DFT results

According to PBEsol, the band of the Si-O stretch of OH bonded to Si (mixed with the motion of the slab's own bonds; bend of OH bonded to Si; 7 modes per cell) at the reacting site before the step Hf-O-H* + ZrCl4 → Hf-O-ZrCl3* + HCl (earlier: HfCl4 binds at O-H and loses Cl as HCl, then H2O replaces the grafted group's Cl with OH, releasing HCl (three times)) on SiO2(101) (α-cristobalite, 4.9 single silanols/nm²) (1.6 nm² cell) has an average interatomic distance in the bonds that stretch of 1.629 angstrom.